Computed values

* rock-salt ZnO (Fm-3m): PBE relative total energy (P42/mnm phase taken as zero) 126.3 meV per atom